Simulation summary

Within PBEsol, AgBiIP [R3m, no. 160] is found to have a lowest optical phonon at the zone centre (negative if imaginary) of 56.88 cm⁻¹.